First-principles data

Formula & Symmetry & System & Functional & Result \\
\hline
MnZnTe$_2$ & P-3m1, No. 164 & (10-10) facet, film thickness 7.1 Å & DFT-LDA & density of states within about 0.2 eV of the Fermi level 0.499 states/eV per atom; spin polarisation near the Fermi level -13.61 %; largest spin moment on one atom 4.294 μB \\
4H-Ag & P63/mmc & - & LDA (VWN) & density of states within about 0.2 eV of the Fermi level 0.270 states/eV per atom; mean Fermi velocity 13.66 10⁵ m/s \\
ordered InP$_{0.5}$As$_{0.5}$ & R-3m, No. 166 & (11-20) facet, film thickness 5.9 Å & GGA-PBEsol & density of states within about 0.2 eV of the Fermi level 0.771 states/eV per atom \\
RuRhCoAl$_3$ & Amm2, No. 38 & (0 1 0) facet, film thickness 4.1 Å & r²SCAN & density of states within about 0.2 eV of the Fermi level 0.876 states/eV per atom \\
ordered Mg$_{0.75}$Cd$_{0.25}$ & P6$_3$/mmc, No. 194 & - & DFT-LDA & density of states within about 0.2 eV of the Fermi level 0.339 states/eV per atom \\
Mo$_2$N & R-3m, No. 166 & (10-11) facet, film thickness 7.4 Å & WC & density of states within about 0.2 eV of the Fermi level 0.650 states/eV per atom \\
AuInSn & C2/m, No. 12 & (0 0 1) facet, film thickness 17.4 Å & r²SCAN & density of states within about 0.2 eV of the Fermi level 0.390 states/eV per atom \\
VMoN2 & P-3m1 & (10-10) surface, 9.6 Å film & r²SCAN & density of states within about 0.2 eV of the Fermi level 0.467 states/eV per atom \\
MnGa & - & (110)-oriented film, roughly 9 Å in thickness, a {100} face of the cubic parent, outermost gallium substituted with tin & DFT-LDA & density of states within about 0.2 eV of the Fermi level 0.618 states/eV per atom; spin polarisation near the Fermi level -23.71 %; largest spin moment on one atom 2.402 μB \\
SnSb & P4/mmm, No. 123 & - & GGA-PBE & density of states within about 0.2 eV of the Fermi level 0.569 states/eV per atom \\
HfOs & Pm-3m, No. 221 & (1 1 0) facet, film thickness 9.1 Å & PW91 & density of states within about 0.2 eV of the Fermi level 0.627 states/eV per atom \\
Cu3Au-type Pt$_3$Zn & - & (1 1 1) facet, film thickness 6.7 Å & PW91 & density of states within about 0.2 eV of the Fermi level 0.969 states/eV per atom \\